{"formula": "Mo(110) with one threefold-site O atom per two top-layer Mo atoms (2×1 periodicity)", "case": "C atom (in CH3; bonded to 3 H, and to 3 Mo of the surface) of reacted HfCp2Me2 (split into C11H13Hf (on O) and CH3 (on Mo)), 0.89 nm⁻² coverage", "xc": "PBEsol ΔSCF on r²SCAN+rVV10 geometries", "remark": "not checked against measurements; other products may be lower", "core-level C 1s binding-energy shift (relative to C bonded to 3 H and Hf in gaseous HfCp2Me2, after adding the adsorbate-free surface's work function) [eV]": 0.61}
{"formula": "OH-terminated m-HfO2(-111) (terminal OH: 2.3 nm⁻², bridging OH: 2.3 nm⁻²)", "case": "C atom (in C6H18HfN3O3; bonded to 2 H, N and O) of the adsorbed product of the step O-Hf(NMe2)3* + O3 → O-Hf(NMe2)2(NMeCH2-OOOH)* (earlier: Hf(NMe2)4 binds at O-H and loses NMe2 as HNMe2), 0.76 nm⁻² coverage", "xc": "r²SCAN ΔSCF on r²SCAN+rVV10 geometries", "remark": "not checked against measurements; the product may have lower forms", "C 1s binding energy shift relative to C bonded to 3 H and one N in gas-phase TDMAH [eV]": 0.75, "C 1s BE shift due to initial-state effects, relative to C with bonds to 3 H and N in Hf(NMe2)4 vapor [eV]": 1.96, "final-state contribution to the C 1s binding energy shift relative to C bonded to 3 H and N in gas-phase Hf(NMe2)4 [eV]": -1.21}
{"formula": "α-cristobalite SiO2(101) surface with 4.9 single silanol groups per nm²", "case": "C atom (in C6H18N3Si; bonded to 3 H and N; one of 6 alike) of the adsorbed product of the step O-H* + SiH(NMe2)3 → O-Si(NMe2)3* + H2, 0.61 nm⁻² coverage", "xc": "r²SCAN ΔSCF on r²SCAN+rVV10 geometries", "remark": "not checked against measurements; the product may have lower forms", "chemical shift ΔE_b of the C 1s core level relative to C with 3 H and one N as bonded neighbours in an isolated HSi(NMe2)3 molecule [eV]": 0.08, "initial-state C 1s binding-energy shift vs. C bound to 3 H and N in gas-phase tris(dimethylamino)silane (TDMAS) [eV]": 0.59, "final-state (screening) part of the C 1s shift (relative to C bonded to 3 H and N in gaseous SiH(NMe2)3) [eV]": -0.51}
{"formula": "bare TiN(100)", "case": "C atom (bonded to 2 H, C and Ru; one of 2 alike) of intact adsorbed tricarbonyl(2,3-dimethylbutadiene)ruthenium, coverage 0.86 per nm²", "xc": "PBEsol ΔSCF on r²SCAN+rVV10 geometries", "remark": "not checked against measurements; the hole is probably overscreened in this small cell; a charge-transfer final state, so the main line may lie higher", "core-level C 1s binding-energy shift (relative to C bonded to 2 H, C and Ru in gaseous Ru(dmbd)(CO)3, after adding the adsorbate-free surface's work function) [eV]": -2.62}